Compound  Symmetry  Case  Method  Work function φ [eV]
chromium tetraboride (CrB4)  Pnnm, no. 58  (100) facet, terminated by half a layer of Cr over B  DFT-r2SCAN  4.17
niobium(IV) oxide (NbO2)  C2/m, no. 12  (100) facet, terminated by O over Nb  DFT-r2SCAN  4.12
HfTi5C5  C2/m, no. 12  (20-1) facet, terminated by Ti3C2 over Ti  DFT-r2SCAN  3.89
YPdIn  P-62m  (11-20) surface, ending in In over 2 Y  DFT-r2SCAN  3.41
SrPd2Al9  I41/amd  (101) surface, ending in 2 Al over 2 Al and 3 Al  DFT-r2SCAN  4.12
Nb9Ni4Ge  I4/mcm, no. 140  (101) facet, terminated by half a layer of Ni over half a layer of Nb and Ni  DFT-r2SCAN  4.06
Co5Al3  Cmmm, no. 65  (110) facet, terminated by half a layer of CoAl over CoAl and 2 Co  DFT-r2SCAN  4.51
La2MgPt4Si3  P-4m2  (001) surface, ending in half a plane of Pt over La  DFT-r2SCAN  3.31